First-principles data

* ordered Cs1.5Rb0.5Te [No. 115], +1.5% (001) biaxial strain, out-of-plane dimension fixed: GGA-PBEsol static relative permittivity 6.5
* 8H-ZnS, +1.6% (11-20) biaxial strain, out-of-plane dimension fixed: r2SCAN meta-GGA static relative permittivity 8.9; vs experiment: unstrained ZnS (phase not stated): static permittivity 8.37 (single crystal, eps11 component)
* Ra2YBiO6 [No. 12]: GGA-PBEsol static relative permittivity 27.6
* K2YBiSe4 [No. 10]: GGA-PBEsol static relative permittivity 18.3
* NaAlBiH [No. 186]: GGA-PBEsol (remark: doubtful) static relative permittivity 16.7
* HgBeZn2S4 [No. 160]: GGA-PBEsol (remark: doubtful) static relative permittivity 11.4
* geikielite (MgTiO3) [No. 148], -1.2% [1-100] uniaxial strain: GGA-PBEsol static relative permittivity 18.7; vs experiment: unstrained MgTiO3 (R-3): static permittivity 17
* Sc2O3 [No. 148]: GGA-PBEsol static relative permittivity 18.9; vs experiment: Sc2O3 (phase not stated): static permittivity 14 (single crystal, 298 K, 50 Hz to 50 kHz)
* RbTaF6 [No. 225], +1% [111] uniaxial strain: r2SCAN meta-GGA static relative permittivity 3.4
* Be2Zn2Te3Se [No. 6]: GGA-PBEsol static relative permittivity 9.8
* ordered Ba0.5Sr0.5Te [No. 166], +3% [11-20] uniaxial strain: r2SCAN meta-GGA static relative permittivity 11.3
* KCuH2 [C2/m], +2% uniaxial strain along [001]: GGA-PBEsol static relative permittivity 9.8
* wurtzite GaP [P63mc]: BLYP (remark: doubtful) static relative permittivity 13.3; vs experiment: GaP (zincblende, F-43m): static permittivity 11.1 (300 K)
* Al2Se3 [No. 9], +2% (001) biaxial strain, out-of-plane dimension fixed: r2SCAN meta-GGA static relative permittivity 8.3
* SrO2 [No. 63], -1% [100] uniaxial strain: r2SCAN+D4 static relative permittivity 6.4
* RbSrCO3F [No. 187], under biaxial strain of +2% in the (10-10) plane: r2SCAN+D3(BJ)-ATM static relative permittivity 7.0